Calculated properties

TiCr2 (Fd-3m), Na substituting for Cr, 1 in 16; r²SCAN+rVV10; energy of substitution 5.41 eV